According to r2SCAN meta-GGA, Ta5FeRu4 (P4/mmm, no. 123) has a reflectance (450 nm) of 54 %, a reflectance (550 nm) of 52 %, a reflectance (633 nm) of 51 % and a reflectance (650 nm) of 51 %.
According to r2SCAN meta-GGA, BaCa2La (R3m) has a reflectance (450 nm) of 60 %, a reflectance (550 nm) of 57 %, a reflectance (633 nm) of 59 % and a reflectance (650 nm) of 59 %.
At the r2SCAN meta-GGA level, BaMg2Tl2 (I4/mmm, no. 139) shows a reflectance (450 nm) of 47 %, a reflectance (550 nm) of 58 %, a reflectance (633 nm) of 63 % and a reflectance (650 nm) of 63 %.
According to r2SCAN meta-GGA, Y2ZnGa3 (P3m1) has a reflectance (450 nm) of 49 %, a reflectance (550 nm) of 53 %, a reflectance (633 nm) of 52 % and a reflectance (650 nm) of 51 %.